First-principles data

Calculations on the elementary step Ta(NH<sub>3</sub>)Cl<sub>4</sub>(ad) → TaCl<sub>4</sub>(ad) + NH<sub>3</sub>(ad) on ε-TaN(10-11) terminated by N atoms with RPBE//rev-vdW-DF2 yield an activation barrier from the adsorbed reactant of 0.88 eV.
With r²SCAN+rVV10//rev-vdW-DF2, we obtain for the reaction CH3N(CH2)CH2* → CH3N(CH)CH2* + H* on Al/Rh-terminated RhAl(110) (remark: the same calculation in rev-vdW-DF2 missed its lab check) an activation barrier from the adsorbed reactant of 0.84 eV.
With rev-vdW-DF2, we obtain for dissociation of adsorbed CH<sub>3</sub>OH into CH<sub>3</sub>O* and H* on Si-terminated C54 TiSi<sub>2</sub>(111) (remark: this method missed its lab check) an activation barrier from the adsorbed reactant of 0.44 eV and an energy of the transition state relative to the gas-phase reactant of -0.04 eV.
With rev-vdW-DF2, we obtain for the reaction Al(N(CH3)2)2Br* → Al(N(CH3)2)Br* + N(CH3)2* on Al/Sc-terminated Al3Sc(111) (remark: this method missed its lab check) an activation barrier from the adsorbed reactant of 0.64 eV and an energy of the transition state relative to the gas-phase reactant of -1.51 eV.
With optB88-vdW//rev-vdW-DF2, we obtain for SiHOCH<sub>3</sub>_ads → SiOCH<sub>3</sub>_ads + H_ads on silicon-terminated NbSi<sub>2</sub>(10-12) (remark: the same calculation in rev-vdW-DF2 missed its lab check; the surface itself rearranges) an activation barrier from the adsorbed reactant of 0.19 eV.
Calculations on the reaction cyclo[CH2CH2CH2CH2CH2]* → cyclo[CH2CH2CH2CH2CH]* + H* on Mo/N-terminated β-Mo2N(001) with RPBE//rev-vdW-DF2 (remark: the reactant is unbound in this method, so this means little) yield an activation barrier from the adsorbed reactant of 0.91 eV.
With optB88-vdW//rev-vdW-DF2, we obtain for the conversion of cyclo[CH(SiI)CHCHCHCH]* to cyclo[CH(Si)CHCHCHCH]* + I* over RhSi(011) (MnP prototype, Si-terminated, axes b < a < c) (remark: the same calculation in rev-vdW-DF2 missed its lab check; the saddle has no imaginary mode on a rigid slab) an activation barrier from the adsorbed reactant of 0.45 eV.
Calculations on scission of surface-bound CH<sub>3</sub>C(O)NC into surface-bound CH<sub>3</sub>CO and CN on Cu(111) with RPBE//rev-vdW-DF2 yield an activation barrier from the adsorbed reactant of 1.43 eV.
Calculations on decomposition of adsorbed SiI<sub>3</sub>CH<sub>2</sub>CHCH<sub>2</sub> to adsorbed CH<sub>2</sub>CHCH<sub>2</sub> and adsorbed SiI<sub>3</sub> on Co/Si-terminated CoSi(100) with optB88-vdW//rev-vdW-DF2 (remark: the same calculation in rev-vdW-DF2 missed its lab check; a lower path, on which other bonds change too, may exist) yield an activation barrier from the adsorbed reactant of 1.03 eV and an energy of the transition state relative to the gas-phase reactant of -1.33 eV.
Calculations on the reaction SiN(CH3)2* → N(CH3)2* + Si* on Si-terminated ZrSi2(021) (axes c < a < b) with RPBE//rev-vdW-DF2 yield an activation barrier from the adsorbed reactant of 1.19 eV.
With r²SCAN+rVV10//rev-vdW-DF2, we obtain for the reaction Mo(CH3NCH2)(N(CH3)2)* → Mo(N(CH3)2)* + CH3NCH2* on Mo(110) (remark: the same calculation in rev-vdW-DF2 missed its lab check) an activation barrier from the adsorbed reactant of 1.04 eV.
Calculations on CH<sub>3</sub>NH(ads) → CH<sub>3</sub>(ads) + NH(ads) on Si-terminated t-MoSi<sub>2</sub>(112) with rev-vdW-DF2 (remark: this method missed its lab check) yield an activation barrier from the adsorbed reactant of 2.25 eV.
Calculations on Al(CH<sub>3</sub>)BrCl(ads) → AlBrCl(ads) + CH<sub>3</sub>(ads) on Al<sub>3</sub>Ta(110) with Al termination with r²SCAN+rVV10//rev-vdW-DF2 (remark: the same calculation in rev-vdW-DF2 missed its lab check; the saddle has no imaginary mode on a rigid slab) yield an activation barrier from the adsorbed reactant of 0.80 eV and an energy of the transition state relative to the gas-phase reactant of -1.38 eV.
With RPBE//rev-vdW-DF2, we obtain for the surface reaction HCl(ads) → Cl(ads) + H(ads) on Al-terminated Al<sub>3</sub>Ti(110) an activation barrier from the adsorbed reactant of 0.32 eV and an energy of the transition state relative to the gas-phase reactant of 0.28 eV.
With rev-vdW-DF2, we obtain for the reaction CH3O* → CH3* + O* on Ru(10-15) (remark: this method missed its lab check) an activation barrier from the adsorbed reactant of 1.40 eV.
Calculations on the surface step CH<sub>3</sub>CHCH(ads) → CH<sub>3</sub>CCH(ads) + H(ads) on CsCl-structured RuSi(110) with mixed Ru/Si termination with rev-vdW-DF2 (remark: this method missed its lab check) yield an activation barrier from the adsorbed reactant of 0.81 eV.